Calculated properties

formula  symmetry  theory  remark  result
SrBiO3  R-3, No. 148  DFT (r2SCAN)  -  electron occupation of the 6s subshell per bismuth atom 1.5; occupied Bi 6s band center relative to the Fermi level -9.29 eV; electron occupation of the 6p subshell per bismuth atom 1.2; occupied Bi 6p band center relative to the Fermi level -4.82 eV; electron occupation of the 2p subshell per oxygen atom 5.1; occupied O 2p band center relative to the Fermi level -3.17 eV
beta-MgSO4  -  DFT (r2SCAN)  -  electron occupation of the 3p subshell per sulfur atom 1.2; DOS-weighted average of E − E_VBM over occupied S 3p states -6.24 eV; electron occupation of the 2p subshell per oxygen atom 5.0; DOS-weighted average of E − E_VBM over occupied O 2p states -2.94 eV
Na2U2HfS6  C2/m, No. 12  DFT (r2SCAN)  -  Hf NQCC (absolute value) 520 MHz; highest-frequency Hf NQR line 111 MHz
Nb2Rh5Si  Pbam  DFT (r2SCAN)  -  V/N 14.4 Å³/atom
V7Ni6  R-3m, No. 166  DFT (r2SCAN)  -  highest spin moment in any atom-centred sphere 1.50 μB
HfVFe4  F-43m  DFT (r2SCAN)  -  Hf-site V_zz 0.00 ×10²¹ V/m²; V-site V_zz 0.00 ×10²¹ V/m²; Fe-site V_zz -6.34 ×10²¹ V/m²; Fe-site field-gradient asymmetry parameter 0.00
Zr5Sn3Sb  P63/mcm, No. 193  DFT (r2SCAN)  -  mean Bader basin volume V_Bader of Zr 17.2 Å^3; mean Bader basin volume V_Bader of Sn 29.8 Å^3; mean Bader basin volume V_Bader of Sb 26.0 Å^3
BaVTe3  Cmc21  r²SCAN+rVV10  -  Ba 5d contribution to N(E_F) in states per eV per Ba atom 0.075; V 3d contribution to N(E_F) in states per eV per V atom 0.51; Te 5s contribution to N(E_F) in states per eV per Te atom 0.006; Te 5p contribution to N(E_F) in states per eV per Te atom 0.30
Ca2AgGa3  Cm  DFT (r2SCAN)  -  Ca 3d contribution to N(E_F) in states per eV per Ca atom 0.40; Ag 4d contribution to N(E_F) in states per eV per Ag atom 0.064; Ga 4s contribution to N(E_F) in states per eV per Ga atom 0.030; Ga 4p contribution to N(E_F) in states per eV per Ga atom 0.46
Ti2Pd3Ag  P4mm, No. 99  DFT (r2SCAN)  -  real part of the dielectric function at 633 nm 11; dielectric loss factor ε″ at 633 nm wavelength 19
V3InSb5  P6/mmm  r²SCAN+rVV10  -  computed band gap with SOC 0.00 eV
Eu3Ge5  Cmcm, No. 63  DFT (r2SCAN)  metallic, and in good metals electrons carry most of the heat  ratio of bulk to shear moduli (K/G) 1.36; longitudinal wave speed c_L 3.74 km/s; S-wave velocity V_S 2.28 km/s; average speed of sound 2.52 km/s; Debye temperature T_D 263 K; amorphous limit of the lattice thermal conductivity 0.57 W m⁻¹ K⁻¹
MgFe3Rh4  R-3m, No. 166  DFT (r2SCAN)  -  ρλ product along the least favorable axis 25.3 ×10⁻¹⁶ Ω m²; spin polarization of the current 89 %
Ag2Bi2O2SeS  P4mm, No. 99  DFT (r2SCAN)  -  m_e* 0.26 m₀
Rb2LiUS4  P2/m, No. 10  r²SCAN+rVV10  -  m_e* 27.00 m₀
GeB2O5  P1  r²SCAN+rVV10  -  pressure coefficient of the band gap dE_g/dP 3.3 meV/GPa; computed volumetric deformation potential of the energy gap -0.05 eV; computed a_V (lowest direct gap) -1.32 eV; bulk modulus 16.0 GPa
AgScCr2O8·2H2O  P-1, No. 2  DFT (r2SCAN)  -  Cr-site V_zz -1.00 ×10²¹ V/m²; Cr-site field-gradient asymmetry parameter 0.28; Cr NQCC (absolute value) 3.64 MHz; highest-frequency Cr NQR line 1.85 MHz
C6ON4  P21/c, No. 14  r²SCAN+rVV10  -  ⟨q_Bader⟩(C) 0.92 e; ⟨q_Bader⟩(O) -0.85 e; ⟨q_Bader⟩(N) -1.17 e
ordered Ba0.5Ca0.5PtAs  P-3m1, No. 164  DFT (r2SCAN)  -  400–700 nm absorption cross section per volume of a sphere in water in the small-particle limit 26 μm²/μm³; 700–1350 nm absorption cross section per volume of a sphere in water in the small-particle limit 5.0 μm²/μm³
SrAl2Sn2  I4/mmm, No. 139  DFT (r2SCAN)  -  L* value 81; CIELAB a* (+ red, − green) -3; CIE 1976 b* coordinate -4; chroma in the CIE L*a*b* colour space 5
Tl3PuS3  P21/m, No. 11  r²SCAN+rVV10  -  ⟨q_Bader⟩(Tl) 0.52 e; ⟨q_Bader⟩(Pu) 1.80 e; ⟨q_Bader⟩(S) -1.12 e
NiPtZn2  Fm-3m, No. 225  DFT (r2SCAN)  -  real part of the dielectric function at 633 nm -1.5; dielectric loss factor ε″ at 633 nm wavelength 13
Nb4Ru5In  P4/mmm, No. 123  DFT (r2SCAN)  -  shear modulus G 38.2 GPa; Young's modulus 108 GPa; Poisson's ratio (μ) 0.42; density ρ 10.3 g/cm^3; bulk modulus 221 GPa; universal elastic anisotropy index 9.7
Cu4CrS4  I-42m, No. 121  DFT (r2SCAN)  -  ⟨q_Bader⟩(Cu) 0.56 e; ⟨q_Bader⟩(Cr) 1.21 e; ⟨q_Bader⟩(S) -0.87 e
K2NiRh2O6  C2/m, No. 12  hybrid DFT (HSE06)  -  computed minimum direct band gap 1.26 eV
Ba2In2Al  C2/m, No. 12  DFT (r2SCAN)  -  unscreened Drude plasma energy 2.35 eV; lowest principal unscreened plasma frequency 1.41 eV; energy of the lowest plasmon mode 9.79 eV; fraction of incident sunlight absorbed by an opaque specimen 50 %; visible light transmittance of a 10 nm film 27 %; width of the hyperbolic frequency range 0.00 eV
Ga7BN8  Cm, No. 8  DFT (r2SCAN)  -  density-of-states mass of conduction electrons 0.23 m₀; effective conduction band density of states (300 K) 2.7e+18 cm⁻³; gap to the next-higher conduction band 1.50 eV; valence-band hole effective mass 1.7 m₀; hole density-of-states effective mass 2.6 m₀; effective density of states in the valence band at 300 K 1e+20 cm⁻³
Rb3Ta2BS11  Cc, No. 9  r²SCAN+rVV10  -  formation energy from the elements -1.04 eV atom⁻¹
Ca3Ag4Al2  C2/m, No. 12  DFT (r2SCAN)  -  ρλ product along the least favorable axis 29.0 ×10⁻¹⁶ Ω m²
Ta6Fe5Co  Immm, No. 71  DFT (r2SCAN)  -  formation energy from the elements -0.07 eV atom⁻¹
Ti2Cu3Ga3  Pmmm, No. 47  DFT (r2SCAN)  -  V/N 14.0 Å³/atom
Li6Gd2UN6  P-31m, No. 162  DFT (r2SCAN)  -  mean Bader basin volume V_Bader of Li 3.2 Å^3; mean Bader basin volume V_Bader of Gd 15.1 Å^3; mean Bader basin volume V_Bader of U 15.1 Å^3; mean Bader basin volume V_Bader of N 18.2 Å^3